DFT results

1. Nb3WO8 (C2/m), -1.5% biaxial strain in the (001) plane: PET-OMat-S (machine-learned potential) mean atomic volume 12.2 Å3/atom
2. ZrMoC2 (P4/mmm), at the lattice parameters of TaMoC2: r²SCAN average nearest-neighbour interatomic distance 2.208 angstrom, mean bond length between the Zr site and its 6 nearest neighbours 2.209 angstrom
3. In2PAs (P-4m2): r2SCAN+rVV10 calculated minimum direct band gap 0.575 eV
4. Mg2LiPd3In2 (P-4m2): GGA-PBE density of states at the Fermi level 0.338 states/eV per atom